Simulation summary

With PBEsol, we obtain for CuPt-ordered InAlP$_2$ (No. 160) (at 1.5 GPa) (remark: without LO-TO splitting) a highest zone-center phonon frequency of 428 cm-1. With r²SCAN+rVV10, we obtain for rucklidgeite (PbBi$_2$Te$_4$) (remark: without LO-TO splitting) a highest zone-center phonon frequency of 143 cm-1. Calculations on Ag$_2$P$_2$O$_7$ (No. 12) with MACE-MPA-0 (machine-learned potential) (remark: without LO-TO splitting) yield a highest zone-center phonon frequency of 987 cm-1. With PET-OMat-S (machine-learned potential), we obtain for Co4Ga3Ge (P4/mmm) (+1% uniaxial strain along [110]) (remark: without LO-TO splitting) a highest zone-center phonon frequency of 234 cm-1.